Computed values

We ran vdW-DF2 on a Zn-on-Cu substitution in BiCuAu₅ in P4/mmm, #123 (1 of 4 replaced) and found that its DOS within ~0.4 eV of EF is 0.353 states/eV per atom.